rMGGAC predicts that Ac4Se3STe2 (#8) (uniaxial strain ε = +0.5% along [010]) has a theoretical Eg of 2.70 eV.

DFT (r2SCAN) gives Y6AsPSe4 (#12) a density of 5.530 g/cm³, an average nearest-neighbor distance ⟨dNN⟩ of 2.836 angstrom, an a-axis length of 21.20 angstrom, a b-axis length of 4.067 angstrom, a lattice parameter c of 7.054 angstrom and a conventional unit cell angle β of 109.4 degrees.

DFT (PBEsol) gives Rh3RuSr8 (#221) a mean density of states in a window of roughly ±0.4 eV centred on EF of 0.733 states/eV per atom, a polycrystalline shear modulus in the Voigt-Reuss-Hill approximation of 13.33 GPa, a modulus of elasticity (Hill average) of 35.51 GPa, an elastic stiffness coefficient c11 of 82.33 GPa, an elastic stiffness coefficient c12 of 11.68 GPa and an elastic stiffness coefficient c44 of 5.97 GPa.

DFT (r2SCAN) gives Pt2Mo-type VNi2 (Immm) (+1.6% biaxial strain in the (010) plane) a minimum optical phonon frequency ω_min at the Γ point (imaginary modes negative) of 195.0 cm-1.

PBEsol+DMFT predicts that PtIrMoW (#47) has a highest long-lived on-site d-electron moment in the paramagnetic (PM) phase of 0.137 μB, a largest equal-time local magnetic moment of any d shell of 1.743 μB and a m*/m_band of 1.071.

MACE-MPA-0 (machine-learned potential) predicts that W6IrNi (Pm-3) has a volume per atom of 15.1 Å³/atom.

DFT (PBEsol) gives Bi2SnIn2 (#12) (under biaxial strain of +1% in the (100) plane, other dimensions fixed) (remark: without LO-TO splitting) a highest phonon wavenumber at q = 0 (without LO–TO splitting) of 107 cm-1.

DFT (PBEsol) predicts that CaFeOS (P21) (+2.4% biaxial strain in the (100) plane) has a largest normal-mode wavenumber at the simulation cell's Brillouin-zone center of 554.7 cm-1, a maximum spin magnetic moment on a single atom of 2.816 μB, a total energy per atom referenced to zero strain of 7.934 meV atom⁻¹ and an average in-plane stress (tensile positive) of 3.127 GPa.

r²SCAN+rVV10 predicts that Co2Si (dicobalt silicide) (#225) has a net magnetic moment μ of 0.27 μ_B/atom.

DFT (PBEsol) predicts that In4CuNi2 (#139) has an elastic stiffness coefficient c44 of 55.61 GPa, a Voigt-Reuss-Hill Poisson ratio ν_VRH of 0.317, a speed of sound (longitudinal, polycrystalline) of 4.323 km/s, a polycrystalline shear wave velocity of 2.238 km/s and a θD from the mean sound velocity of 289.2 K.

DFT (r2SCAN) gives SnAlV3Nb3 (#146) an a-axis length of 7.259 angstrom, a lattice parameter c of 8.574 angstrom, a density of 7.351 g/cm³ and an average nearest-neighbor distance ⟨dNN⟩ of 2.539 angstrom.

DFT (r2SCAN) predicts that AgZrPO5 (C2/c) has a theoretical Eg of 3.45 eV.